First-principles data

ordered Hf₀.₅Zr₀.₅N [R3̄m, no. 166], compare: structure; RPBE against the same structure relaxed again; energy in RPBE above the lower structure in its try's report 33 meV per atom